DFT results

When the reaction O-SbCl2* + Se(SiMe3)2 → O-SbCl(Se(SiMe3))* + SiMe3Cl (ligand swap with a co-reactant; following O-H* + SbCl3 → O-SbCl2* + HCl; the grafted Sb is bonded to one O of the surface) on SiO2(101) surface (α-cristobalite) bearing 4.9 OH/nm² as single silanols (1.63 nm² cell) is calculated with r²SCAN+rVV10, the d(Sb–Se) at the TS (bond formed) is 2.61 angstrom, the d(Si–Cl) at the TS (bond formed) is 2.44 angstrom, the transition-state interatomic distance of the Se–Si bond broken in the reaction is 2.89 angstrom, the transition-state interatomic distance of the Sb–Cl bond broken in the reaction is 2.82 angstrom and the lower bound on the magnitude of the imaginary frequency at the transition state is 112 cm⁻¹.